{"compound": "SnZnSeTe", "space_group": "Pm", "method": "HSE06", "electron effective mass [electron masses]": 0.17}
{"compound": "Al5P2AsN2", "space_group": "I-4m2", "method": "LDA", "hole mass (harmonic mean over directions) [m_e]": 0.442}
{"compound": "Cu2GaBTe4", "space_group": "I-4", "system": "uniaxial strain ε = -0.5% along [100]", "method": "PBEsol", "volume [Å³ per atom]": 23.8}
{"compound": "Y3SbBi2", "space_group": "P-3m1", "method": "r2SCAN", "density [g/cm³]": 7.195, "mean distance to the nearest neighbour [Å]": 3.134, "lattice constant a [Å]": 4.441, "lattice constant c [Å]": 10.90, "mean distance from the Sb site to its 6 nearest neighbours [Å]": 3.114}
{"compound": "Ag3BiTe4", "space_group": "I-42m", "method": "vdW-DF-cx", "density of states within about 0.2 eV of the Fermi level [states/eV per atom]": 0.651}
{"compound": "LaY3Sc4Sb4", "space_group": "I4mm", "method": "rSCAN", "density of states within about 0.4 eV of the Fermi level [states/eV per atom]": 0.835}
{"compound": "SrZrPd2", "space_group": "P4/mmm", "method": "PBEsol", "lowest optical phonon at the zone centre (negative if imaginary) [cm⁻¹]": 66.19, "resistivity from phonons at 300 K (in the basal plane) [μΩ cm]": 15.85, "resistivity from phonons at 300 K (along c) [μΩ cm]": 29.04, "electron-phonon coupling constant λ": 0.267, "electrons' mean free path at 300 K [nm]": 8.125}
{"compound": "Si4C3Ge", "space_group": "Pmm2", "system": "biaxial ε_∥ = +1%, (001) plane", "method": "HSE06", "remark": "doubtful", "energy relative to the unstrained cell [meV/atom]": 2.369}